{"compound": "amorphous InGaZnO4 (cooled at 3 K/ps)", "system": "O atom (bonded to 1 Ga and 2 Zn; 2.95 Å from the defect) at an O vacancy holding one H (charge +1; as H on metal; the missing O was bonded to 3 In; nearest metals In at 2.1 Å, In at 2.1 Å, In at 2.2 Å, Zn at 2.9 Å and Ga at 3.4 Å)", "method": "HSE06 on r2SCAN geometries", "remark": "such values missed their lab check; a learned potential made the glass", "¹⁷O quadrupole coupling constant (C_Q) [MHz]": 4.99}